Calculated properties

| Compound | Symmetry | Case | Theory | Substitutional energy [eV] |
|---|---|---|---|---|
| Mn3Co7Pt2 | Pm, #6 | Ni(Co) center (site 2 of 4), 1-in-14 replacement | MACE-MPA-0 (machine-learned potential) | -0.17 |